r2SCAN+SOC gives SnPbGe3Si3 (space group #6) ((001) plane strained biaxially by -2%) a theoretical E_gap of 0.0 eV.

PET-OMat-S (machine-learned potential) predicts that Mg4AuTl (space group #97) has a cell volume per atom of 23 Å3/atom.

HSEsol gives TaSn (space group #65) a theoretical E_gap of 0.0 eV.

optB88-vdW predicts that LiScBr4 (space group #10) has an E_form of -2.1 eV/atom.

DFT (LDA) gives Sc3PtGa5 (space group #189) a cell volume per atom of 17 Å3/atom.

BLYP predicts that LaIrSb2 (space group #129) (remark: doubtful: it relaxed to a cell whose proportions differ from the given one's by over 8%) has a theoretical E_gap of 0.0 eV.

DFT-HSE06 gives Sr3AgPd2Zn3Ga3 (space group #8) a DOS near EF (about ±0.4 eV) of 0.354 states/eV per atom.

LDA+SOC predicts that ordered LaZn1.5Cd0.5 (space group #187) (remark: doubtful: it includes the strain energy of another functional's geometry) has a formation energy referenced to the P6/mmm phases of LaCd2 and LaZn2 of 24.01 meV per atom.

PET-OMat-S (machine-learned potential) predicts that ZnGa2Se2 (space group #166) has a bulk modulus of 12 GPa.

PBEsol+SOC gives hexagonal FeGe (space group P6/mmm) (-2.4% uniaxial strain along [1-100]) a DOS near EF (about ±0.2 eV) of 0.811 states/eV per atom, a maximum local spin moment of 1.577 Bohr magnetons and a maximum on-site orbital magnetic moment (absolute value) of 0.047 Bohr magnetons. Measurements on unstrained FeGe (hexagonal, P6/mmm) find an ordered moment of 1.67 μB (for Fe, 4.2 K).

DFT-PBEsol gives CaYAsS (space group #160) a frequency of the lowest Γ-point optical mode (negative values denote imaginary frequencies) of 141.0 cm-1, a lattice thermal conductivity at 300 K, averaged over x, y and z of 7.878 W m⁻¹ K⁻¹, a lattice thermal conductivity κ⊥ (normal to c) at 300 K of 8.663 W m⁻¹ K⁻¹, a lattice thermal conductivity parallel to c (300 K) of 6.308 W m⁻¹ K⁻¹ and an isotopically pure lattice thermal conductivity κ_pure at 300 K, averaged over x, y and z of 7.986 W m⁻¹ K⁻¹.

DFT-HSE06 predicts that YRuSi (space group #129) (remark: without LO-TO splitting) has a top zone-centre optical mode of 359 cm-1.

DFT (LDA) gives Y4SeS3Cl4 (space group Fmm2) (remark: doubtful: it includes the strain energy of another functional's geometry) an E_form of -2.3 eV/atom.

DFT-r2SCAN gives SrLaSbS (space group R3m) (on the lattice of SrLaAsS) a theoretical E_gap of 0.2 eV.

DFT-PBEsol predicts that Rb2PdF3Cl (space group #38) has a total (electronic + ionic) dielectric constant of 5.

DFT-PBEsol predicts that LaAgAlIn (space group #216) (remark: without LO-TO splitting) has a top zone-centre optical mode of 215 cm-1.

B1WC gives ordered AlP0.8As0.2 (space group #119) a theoretical E_gap of 2.2 eV.

AM05 predicts that Al2In2N2PAs (space group #1) (remark: doubtful: it includes the strain energy of another functional's geometry) has a formation energy referenced to the I-4 phases of In4N2PAs and Al4N2PAs of -10.41 meV per atom.

DFT-r2SCAN gives Sc2CS (space group #160) ((0001) plane strained biaxially by +1%) an E_strained − E_unstrained of 2.813 meV per atom and a direction-averaged in-plane stress σip (positive for tension) of 3.013 GPa.

DFT-r2SCAN gives TiAuCl6 (space group #2) (constrained to the ZrAuCl6 lattice) a net magnetic moment μ of 0.1 μB/atom.

PBEsol+DMFT gives ordered Zr0.5Ti0.5Zn2 (space group #216) ((001) plane strained biaxially by +1.5%) a theoretical E_gap of 0.0 eV.

DFT-PBEsol predicts that Pb4CdSe5 (space group R-3m) (remark: doubtful: the gap is so narrow that the bands may be inverted) has a hole conductivity effective mass (directional harmonic mean) of 0.162 m_e.

rev-vdW-DF2 gives Hg4ZnSe2Te3 (space group R3m) (-1% biaxial strain in the (11-20) plane) a cell volume per atom of 33 Å3/atom.

DFT-HSE06 predicts that Ge4S2SeTe (space group Cm) (at 1 GPa) has a theoretical direct gap Eg,dir of 0.468 eV.